Relaxed structures from a DFT study of Au on Zr's site at the prismatic ⟨a⟩ edge dislocation in Zr (P63/mmc)

They can include metastable forms and reference structures, such as a clean host or a free molecule. Learned potentials proposed many of the starting structures, and made any amorphous part.

The defect in the dipole's cell (AuZr647), relaxed in PBEsol with the first 420 atoms held:
648
Lattice="42.8226 0 0 1.4974 33.2304 0 0 0 10.2462" pbc="T T T"
Zr 35.514 1.585 0.002
Zr 22.397 1.718 0.001
Zr 38.797 1.658 0.001
Zr 19.105 1.843 0.001
Zr 42.098 1.768 0.001
Zr 2.595 1.905 0.001
Zr 5.899 1.98 0.001
Zr 9.207 1.999 0
Zr 12.515 1.992 0
Zr 15.815 1.95 0.001
Zr 27.325 4.314 0.002
Zr 30.59 4.271 0.002
Zr 33.858 4.281 0.002
Zr 37.131 4.336 0.002
Zr 24.057 4.397 0.002
Zr 40.414 4.427 0.001
Zr 20.778 4.509 0.001
Zr 0.894 4.551 0.001
Zr 17.471 4.646 0.001
Zr 4.231 4.682 0.001
Zr 7.544 4.727 0
Zr 10.853 4.735 0
Zr 14.162 4.714 0.001
Zr 28.981 7.032 0.002
Zr 32.212 7.011 0.002
Zr 35.45 7.041 0.002
Zr 25.745 7.098 0.002
Zr 38.702 7.116 0.001
Zr 22.488 7.199 0.002
Zr 41.988 7.227 0.001
Zr 19.185 7.325 0.002
Zr 2.51 7.369 0
Zr 5.886 7.537 -0.001
Zr 15.815 7.493 0.002
Zr 9.193 7.571 0
Zr 12.492 7.559 0
Zr 27.467 9.833 0.002
Zr 30.615 9.784 0.002
Zr 33.768 9.786 0.002
Zr 36.917 9.84 0.002
Zr 24.33 9.92 0.002
Zr 40.05 9.937 0.001
Zr 21.213 10.041 0.002
Zr 43.151 10.082 0
Zr 18.153 10.219 0.001
Zr 3.355 10.304 0
Zr 6.324 10.525 0
Zr 15.158 10.459 0
Zr 9.267 10.57 -0.001
Zr 12.204 10.558 0.001
Zr 38.373 12.695 0.002
Zr 22.896 12.801 0.002
Zr 41.447 12.831 0.001
Zr 1.659 13.036 0
Zr 19.847 12.976 0.001
Zr 4.687 13.236 0
Zr 16.818 13.181 0.001
Zr 7.727 13.33 0
Zr 10.751 13.344 0
Zr 13.777 13.309 0.001
Zr 42.86 15.772 0.001
Zr 18.414 15.911 0.001
Zr 3.085 15.954 0
Zr 15.351 16.044 0
Zr 6.154 16.076 0
Zr 9.221 16.135 0
Zr 12.281 16.124 0
Zr 1.485 18.677 0.001
Zr 4.565 18.797 0
Zr 16.923 18.771 0
Zr 7.654 18.88 0
Zr 10.747 18.906 0
Zr 13.839 18.861 0
Zr 2.952 21.513 0.001
Zr 6.061 21.604 0
Zr 12.302 21.647 0
Zr 15.416 21.59 0
Zr 9.18 21.653 0
Zr 1.312 24.213 0.001
Zr 4.434 24.31 0.001
Zr 17.028 24.303 0
Zr 7.579 24.374 0
Zr 10.735 24.395 0
Zr 13.888 24.37 0
Zr 2.624 26.989 0.001
Zr 5.873 27.066 0.001
Zr 9.109 27.109 0
Zr 12.341 27.111 0
Zr 15.57 27.069 0
Zr 43.692 29.613 0.001
Zr 4.163 29.723 0.001
Zr 17.263 29.738 0
Zr 7.441 29.791 0
Zr 10.717 29.817 0
Zr 13.992 29.8 0
Zr 41.984 32.232 0.001
Zr 22.217 32.285 0.001
Zr 2.478 32.367 0.001
Zr 18.929 32.405 0.001
Zr 5.774 32.464 0.001
Zr 9.064 32.509 0
Zr 12.359 32.514 0
Zr 15.648 32.483 0.001
Zr 37.167 0.782 2.563
Zr 20.722 0.927 2.562
Zr 40.465 0.885 2.563
Zr 0.959 1.019 2.562
Zr 17.437 1.04 2.562
Zr 4.252 1.104 2.562
Zr 7.548 1.144 2.562
Zr 10.858 1.146 2.562
Zr 14.158 1.115 2.562
Zr 28.945 3.427 2.563
Zr 32.221 3.416 2.563
Zr 35.497 3.45 2.563
Zr 25.674 3.481 2.563
Zr 38.778 3.525 2.563
Zr 22.4 3.577 2.563
Zr 42.074 3.641 2.563
Zr 19.111 3.702 2.562
Zr 2.565 3.772 2.562
Zr 5.868 3.815 2.562
Zr 9.192 3.811 2.562
Zr 12.52 3.81 2.562
Zr 15.829 3.793 2.562
Zr 30.59 6.118 2.563
Zr 33.822 6.127 2.563
Zr 24.126 6.227 2.563
Zr 27.36 6.154 2.563
Zr 37.06 6.177 2.563
Zr 20.871 6.325 2.563
Zr 40.314 6.259 2.563
Zr 0.78 6.364 2.562
Zr 4.149 6.444 2.561
Zr 7.514 6.436 2.561
Zr 10.855 6.436 2.562
Zr 14.204 6.439 2.563
Zr 17.565 6.43 2.563
Zr 32.183 8.837 2.564
Zr 25.886 8.916 2.563
Zr 29.029 8.854 2.564
Zr 35.339 8.866 2.564
Zr 38.481 8.937 2.563
Zr 22.765 9.011 2.563
Zr 41.598 9.038 2.562
Zr 19.672 9.122 2.563
Zr 1.852 9.156 2.561
Zr 7.788 9.242 2.561
Zr 10.742 9.245 2.56
Zr 13.693 9.245 2.559
Zr 4.849 9.253 2.56
Zr 16.643 9.253 2.563
Zr 36.851 11.641 2.563
Zr 24.39 11.719 2.563
Zr 39.957 11.738 2.563
Zr 21.299 11.835 2.563
Zr 43.042 11.869 2.562
Zr 3.256 12.031 2.561
Zr 18.245 11.991 2.562
Zr 6.252 12.135 2.561
Zr 9.245 12.12 2.561
Zr 12.247 12.128 2.562
Zr 15.234 12.129 2.562
Zr 41.419 14.58 2.563
Zr 19.847 14.716 2.562
Zr 1.649 14.751 2.562
Zr 4.686 14.91 2.562
Zr 16.806 14.877 2.562
Zr 7.721 14.977 2.562
Zr 10.741 14.984 2.562
Zr 13.764 14.97 2.562
Zr 42.862 17.494 2.562
Zr 18.396 17.64 2.562
Zr 3.083 17.668 2.562
Zr 6.146 17.778 2.561
Zr 9.209 17.829 2.561
Zr 12.265 17.821 2.561
Zr 15.333 17.754 2.562
Zr 1.455 20.429 2.563
Zr 16.929 20.532 2.562
Zr 4.534 20.555 2.562
Zr 7.631 20.631 2.562
Zr 13.832 20.615 2.561
Zr 10.731 20.654 2.562
Zr 2.863 23.314 2.562
Zr 6 23.404 2.562
Zr 12.303 23.443 2.561
Zr 15.45 23.387 2.561
Zr 9.15 23.45 2.561
Zr 43.78 26.027 2.563
Zr 4.234 26.131 2.562
Zr 17.187 26.119 2.561
Zr 7.483 26.199 2.562
Zr 10.718 26.221 2.562
Zr 13.95 26.192 2.561
Zr 42.052 28.706 2.563
Zr 2.528 28.824 2.562
Zr 18.88 28.819 2.561
Zr 5.808 28.908 2.562
Zr 15.611 28.906 2.561
Zr 9.079 28.956 2.562
Zr 12.346 28.957 2.561
Zr 40.349 31.346 2.563
Zr 20.542 31.496 2.562
Zr 43.67 31.486 2.562
Zr 4.143 31.59 2.562
Zr 17.265 31.596 2.562
Zr 7.425 31.656 2.562
Zr 10.708 31.683 2.562
Zr 13.991 31.662 2.562
Zr 35.515 1.585 5.125
Zr 22.397 1.718 5.124
Zr 38.797 1.658 5.125
Zr 19.105 1.843 5.124
Zr 42.098 1.768 5.124
Zr 2.595 1.905 5.124
Zr 5.899 1.98 5.124
Zr 9.207 1.999 5.123
Zr 12.515 1.992 5.123
Zr 15.815 1.95 5.124
Zr 27.325 4.314 5.125
Zr 30.59 4.271 5.125
Zr 33.857 4.28 5.125
Zr 37.131 4.336 5.125
Zr 24.057 4.397 5.125
Zr 40.414 4.427 5.124
Zr 20.778 4.509 5.124
Zr 0.894 4.551 5.124
Zr 17.471 4.646 5.124
Zr 4.231 4.682 5.124
Zr 7.544 4.728 5.123
Zr 10.853 4.735 5.123
Zr 14.162 4.714 5.124
Zr 28.981 7.032 5.125
Zr 32.212 7.011 5.125
Zr 35.45 7.041 5.125
Zr 25.745 7.098 5.125
Zr 38.702 7.116 5.125
Zr 22.489 7.199 5.125
Zr 41.988 7.227 5.124
Zr 19.185 7.325 5.125
Zr 2.51 7.369 5.123
Zr 5.886 7.537 5.122
Zr 15.815 7.493 5.125
Zr 9.193 7.571 5.123
Zr 12.492 7.559 5.123
Zr 27.467 9.833 5.125
Zr 30.615 9.784 5.125
Zr 33.768 9.786 5.125
Zr 36.917 9.84 5.125
Zr 24.33 9.92 5.125
Zr 40.05 9.937 5.124
Zr 21.213 10.041 5.125
Zr 43.151 10.082 5.123
Zr 18.153 10.219 5.124
Zr 3.355 10.304 5.123
Zr 6.324 10.525 5.123
Zr 15.158 10.459 5.123
Zr 9.267 10.57 5.123
Zr 12.204 10.558 5.124
Zr 38.373 12.694 5.125
Zr 22.896 12.801 5.125
Zr 41.447 12.831 5.124
Zr 1.659 13.036 5.123
Zr 19.847 12.975 5.125
Zr 4.687 13.236 5.123
Zr 16.818 13.181 5.124
Zr 7.727 13.33 5.123
Zr 10.75 13.344 5.123
Zr 13.776 13.309 5.124
Zr 42.86 15.772 5.124
Zr 18.414 15.911 5.124
Zr 3.085 15.954 5.123
Zr 15.351 16.044 5.124
Zr 6.154 16.076 5.123
Zr 9.221 16.135 5.123
Zr 12.281 16.124 5.123
Zr 1.485 18.677 5.124
Zr 4.565 18.797 5.123
Zr 16.923 18.771 5.124
Zr 7.654 18.88 5.123
Zr 10.747 18.906 5.123
Zr 13.839 18.861 5.123
Zr 2.952 21.513 5.124
Zr 6.061 21.604 5.123
Zr 12.302 21.647 5.123
Zr 15.416 21.59 5.123
Zr 9.18 21.653 5.123
Zr 1.312 24.213 5.125
Zr 4.434 24.31 5.124
Zr 17.028 24.303 5.123
Zr 7.579 24.374 5.123
Zr 10.735 24.395 5.123
Zr 13.888 24.37 5.123
Zr 2.624 26.989 5.124
Zr 5.873 27.066 5.124
Zr 9.109 27.109 5.123
Zr 12.341 27.111 5.123
Zr 15.57 27.069 5.123
Zr 43.693 29.613 5.124
Zr 4.163 29.723 5.124
Zr 17.263 29.738 5.123
Zr 7.441 29.791 5.123
Zr 10.717 29.817 5.123
Zr 13.992 29.8 5.123
Zr 41.984 32.232 5.124
Zr 22.217 32.285 5.124
Zr 2.478 32.367 5.124
Zr 18.929 32.405 5.124
Zr 5.774 32.464 5.124
Zr 9.064 32.509 5.124
Zr 12.359 32.514 5.123
Zr 15.648 32.483 5.124
Zr 37.167 0.782 7.686
Zr 20.722 0.927 7.685
Zr 40.465 0.885 7.686
Zr 0.959 1.019 7.685
Zr 17.437 1.04 7.685
Zr 4.252 1.104 7.685
Zr 7.547 1.144 7.685
Zr 10.857 1.146 7.685
Zr 14.158 1.115 7.685
Zr 28.945 3.427 7.686
Zr 32.221 3.416 7.686
Zr 35.497 3.45 7.686
Zr 25.674 3.481 7.686
Zr 38.778 3.526 7.686
Zr 22.4 3.577 7.686
Zr 42.074 3.641 7.686
Zr 19.111 3.702 7.685
Zr 2.565 3.772 7.686
Zr 5.868 3.815 7.685
Zr 9.192 3.811 7.685
Zr 12.52 3.81 7.685
Zr 15.829 3.793 7.685
Zr 30.59 6.118 7.686
Zr 33.822 6.127 7.686
Zr 24.126 6.227 7.686
Zr 27.36 6.154 7.686
Zr 37.06 6.177 7.686
Zr 20.871 6.325 7.686
Zr 40.314 6.259 7.686
Zr 0.78 6.364 7.685
Zr 4.149 6.444 7.684
Zr 7.513 6.436 7.684
Zr 10.855 6.436 7.685
Zr 14.203 6.439 7.686
Zr 17.565 6.43 7.686
Zr 32.183 8.837 7.687
Zr 25.886 8.916 7.686
Zr 29.029 8.854 7.687
Zr 35.339 8.866 7.687
Zr 38.481 8.937 7.686
Zr 22.765 9.011 7.686
Zr 41.598 9.038 7.685
Zr 19.672 9.122 7.686
Zr 1.852 9.156 7.684
Zr 7.788 9.242 7.684
Zr 10.742 9.245 7.683
Zr 13.693 9.245 7.682
Zr 4.849 9.253 7.683
Zr 16.643 9.253 7.686
Zr 36.851 11.641 7.686
Zr 24.39 11.719 7.686
Zr 39.957 11.738 7.686
Zr 21.299 11.835 7.686
Zr 43.042 11.869 7.685
Zr 3.256 12.031 7.684
Zr 18.245 11.991 7.685
Zr 6.252 12.135 7.684
Zr 9.245 12.12 7.684
Zr 12.247 12.129 7.685
Zr 15.234 12.129 7.685
Zr 41.419 14.58 7.686
Zr 19.847 14.716 7.685
Zr 1.649 14.751 7.685
Zr 4.686 14.91 7.685
Zr 16.806 14.877 7.685
Zr 7.721 14.977 7.685
Zr 10.741 14.984 7.685
Zr 13.764 14.969 7.685
Zr 42.862 17.494 7.685
Zr 18.396 17.64 7.685
Zr 3.083 17.668 7.685
Zr 6.146 17.778 7.684
Zr 9.209 17.829 7.684
Zr 12.265 17.821 7.684
Zr 15.333 17.754 7.685
Zr 1.455 20.429 7.686
Zr 16.929 20.532 7.684
Zr 4.534 20.555 7.685
Zr 7.631 20.631 7.685
Zr 13.832 20.615 7.684
Zr 10.731 20.654 7.685
Zr 2.863 23.314 7.685
Zr 6 23.404 7.685
Zr 12.303 23.443 7.684
Zr 15.45 23.387 7.684
Zr 9.15 23.45 7.684
Zr 43.78 26.027 7.686
Zr 4.234 26.131 7.685
Zr 17.187 26.119 7.684
Zr 7.483 26.199 7.685
Zr 10.719 26.221 7.684
Zr 13.95 26.192 7.684
Zr 42.052 28.706 7.686
Zr 2.528 28.824 7.685
Zr 18.88 28.819 7.685
Zr 5.808 28.908 7.685
Zr 15.611 28.906 7.684
Zr 9.079 28.956 7.684
Zr 12.346 28.957 7.685
Zr 40.349 31.346 7.686
Zr 20.542 31.496 7.685
Zr 43.67 31.486 7.686
Zr 4.143 31.59 7.685
Zr 17.265 31.596 7.685
Zr 7.425 31.656 7.685
Zr 10.708 31.683 7.685
Zr 13.991 31.662 7.685
Zr 32.232 1.546 0.001
Zr 25.674 1.62 0.001
Zr 28.949 1.558 0
Zr 29.075 12.604 0.002
Zr 32.179 12.573 0.001
Zr 35.278 12.612 0.001
Zr 25.98 12.686 0.001
Zr 30.637 15.394 0.002
Zr 36.758 15.467 0.004
Zr 24.502 15.565 0.004
Zr 39.819 15.589 0.002
Zr 21.459 15.732 0.002
Zr 29.145 18.248 0.008
Zr 32.14 18.24 0.004
Zr 35.177 18.24 0.003
Zr 26.083 18.315 0.007
Zr 38.214 18.343 0.001
Zr 41.251 18.514 0
Zr 19.998 18.653 -0.001
Zr 21.606 21.379 0
Zr 42.685 21.39 0.002
Zr 18.518 21.498 0
Zr 26.279 23.95 0.04
Zr 37.992 23.971 0.02
Zr 23.247 24.094 0.007
Zr 41.027 24.098 0.003
Zr 20.153 24.205 0
Zr 28.773 26.766 0.017
Zr 32.122 26.763 0.011
Zr 35.479 26.782 0.001
Zr 38.842 26.781 0.001
Zr 22.068 26.891 0.005
Zr 42.173 26.884 0.004
Zr 18.807 26.99 0.001
Zr 27.119 29.415 0.002
Zr 33.769 29.4 0.005
Zr 37.091 29.413 0.002
Zr 23.832 29.504 0
Zr 40.385 29.48 0
Zr 20.539 29.638 0.001
Zr 28.788 32.099 0.001
Zr 32.092 32.073 0.001
Zr 35.399 32.084 0.002
Zr 38.691 32.141 0.001
Zr 25.506 32.171 0.002
Zr 35.027 23.979 0.053
Zr 30.639 21.228 0.174
Zr 27.291 0.738 2.562
Zr 30.581 0.714 2.563
Zr 33.877 0.726 2.563
Zr 24.011 0.809 2.562
Zr 27.493 11.632 2.563
Zr 30.609 11.583 2.563
Zr 33.733 11.585 2.563
Zr 32.161 14.324 2.563
Zr 29.065 14.362 2.563
Zr 35.25 14.37 2.563
Zr 25.984 14.451 2.562
Zr 38.34 14.456 2.564
Zr 22.904 14.56 2.563
Zr 30.619 17.101 2.563
Zr 33.68 17.104 2.562
Zr 27.55 17.182 2.562
Zr 36.75 17.186 2.563
Zr 24.48 17.303 2.562
Zr 39.815 17.314 2.563
Zr 21.437 17.477 2.562
Zr 29.09 19.919 2.563
Zr 32.164 19.882 2.563
Zr 35.158 19.916 2.563
Zr 26.075 20.037 2.562
Zr 38.199 20.041 2.563
Zr 23.055 20.232 2.561
Zr 41.225 20.245 2.563
Zr 20.01 20.413 2.562
Zr 33.42 22.65 2.563
Zr 27.856 22.71 2.562
Zr 36.471 22.745 2.563
Au 30.641 22.868 2.563
Zr 24.784 22.969 2.562
Zr 39.498 22.978 2.564
Zr 21.713 23.169 2.561
Zr 42.563 23.182 2.563
Zr 18.591 23.296 2.561
Zr 27.13 25.72 2.562
Zr 30.486 25.656 2.562
Zr 33.817 25.695 2.562
Zr 37.099 25.729 2.564
Zr 23.772 25.89 2.561
Zr 40.461 25.891 2.564
Zr 20.453 26.012 2.561
Zr 28.795 28.516 2.563
Zr 32.087 28.501 2.562
Zr 35.418 28.52 2.563
Zr 25.475 28.567 2.562
Zr 38.73 28.568 2.563
Zr 22.16 28.709 2.562
Zr 30.43 31.233 2.563
Zr 33.738 31.233 2.563
Zr 27.13 31.267 2.562
Zr 37.051 31.263 2.563
Zr 23.838 31.369 2.562
Zr 30.639 21.227 4.951
Zr 32.232 1.546 5.125
Zr 25.674 1.62 5.125
Zr 28.949 1.558 5.125
Zr 29.075 12.604 5.124
Zr 32.179 12.573 5.125
Zr 35.278 12.612 5.125
Zr 25.98 12.686 5.125
Zr 30.637 15.394 5.125
Zr 33.688 15.407 5.129
Zr 27.574 15.467 5.127
Zr 36.758 15.467 5.123
Zr 24.502 15.565 5.122
Zr 39.819 15.589 5.124
Zr 21.459 15.732 5.123
Zr 29.145 18.248 5.117
Zr 32.14 18.238 5.123
Zr 35.177 18.24 5.122
Zr 26.083 18.315 5.118
Zr 38.214 18.343 5.125
Zr 23.05 18.488 5.127
Zr 41.251 18.514 5.125
Zr 19.998 18.653 5.125
Zr 27.651 21.04 5.138
Zr 33.639 21.058 5.13
Zr 36.624 21.089 5.128
Zr 24.651 21.213 5.135
Zr 39.632 21.231 5.13
Zr 21.606 21.379 5.123
Zr 42.685 21.39 5.124
Zr 18.518 21.498 5.123
Zr 26.279 23.949 5.084
Zr 35.027 23.98 5.073
Zr 37.992 23.971 5.109
Zr 23.247 24.094 5.116
Zr 41.027 24.098 5.124
Zr 20.153 24.205 5.123
Zr 25.394 26.774 5.127
Zr 28.774 26.766 5.107
Zr 32.122 26.763 5.113
Zr 35.479 26.782 5.126
Zr 38.842 26.781 5.127
Zr 22.068 26.891 5.119
Zr 42.173 26.884 5.123
Zr 18.807 26.99 5.122
Zr 27.119 29.416 5.122
Zr 30.436 29.408 5.131
Zr 33.769 29.4 5.12
Zr 37.092 29.413 5.124
Zr 23.832 29.503 5.124
Zr 40.385 29.48 5.126
Zr 20.539 29.638 5.123
Zr 28.788 32.099 5.124
Zr 32.092 32.073 5.125
Zr 35.399 32.084 5.123
Zr 38.691 32.141 5.125
Zr 25.506 32.171 5.124
Zr 29.153 23.979 5.215
Zr 32.131 23.972 5.166
Zr 27.29 0.734 7.686
Zr 30.585 0.71 7.686
Zr 33.878 0.722 7.686
Zr 24.01 0.807 7.685
Zr 27.492 11.63 7.686
Zr 30.61 11.58 7.686
Zr 33.734 11.584 7.686
Zr 32.162 14.324 7.686
Zr 29.062 14.36 7.686
Zr 35.255 14.373 7.686
Zr 25.98 14.452 7.686
Zr 38.341 14.457 7.687
Zr 22.903 14.559 7.686
Zr 30.618 17.103 7.686
Zr 33.674 17.122 7.686
Zr 27.557 17.191 7.686
Zr 36.747 17.178 7.686
Zr 24.487 17.289 7.686
Zr 39.815 17.312 7.686
Zr 21.438 17.471 7.685
Zr 29.162 19.905 7.685
Zr 32.092 19.904 7.686
Zr 35.149 19.918 7.686
Zr 26.081 20.011 7.685
Zr 38.199 20.037 7.686
Zr 23.047 20.23 7.685
Zr 41.228 20.25 7.686
Zr 20.009 20.415 7.685
Zr 27.693 22.71 7.686
Zr 30.656 22.67 7.686
Zr 33.602 22.654 7.686
Zr 36.523 22.749 7.686
Zr 24.755 23.009 7.685
Zr 39.495 23 7.687
Zr 21.708 23.173 7.684
Zr 42.562 23.181 7.686
Zr 18.589 23.296 7.684
Zr 33.769 25.638 7.686
Zr 27.169 25.672 7.685
Zr 30.473 25.69 7.685
Zr 37.093 25.713 7.687
Zr 23.736 25.896 7.684
Zr 40.471 25.899 7.686
Zr 20.446 26.018 7.684
Zr 28.775 28.497 7.686
Zr 32.115 28.483 7.686
Zr 35.413 28.499 7.686
Zr 25.475 28.56 7.685
Zr 38.724 28.56 7.686
Zr 22.157 28.705 7.685
Zr 30.431 31.23 7.686
Zr 33.744 31.223 7.686
Zr 27.128 31.262 7.686
Zr 37.048 31.256 7.686
Zr 23.837 31.367 7.685
Zr 33.687 15.408 10.243
Zr 27.574 15.467 10.245
Zr 23.05 18.488 10.244
Zr 27.651 21.04 10.233
Zr 33.64 21.059 10.242
Zr 36.625 21.089 10.244
Zr 24.651 21.213 10.235
Zr 39.632 21.231 10.243
Zr 29.154 23.98 10.157
Zr 32.132 23.971 10.207
Zr 25.394 26.775 10.243
Zr 30.436 29.408 10.241
